Cl at a subsurface interstitial site of Ti(0001), 1.9 Cl atoms/nm², most stable site up to 2.15 Å deep | rev-vdW-DF2 (remark: magnetic, but relaxed without spin) | largest host-lattice atomic displacement u_max 0.80 Å | host strain energy E_strain 1.83 eV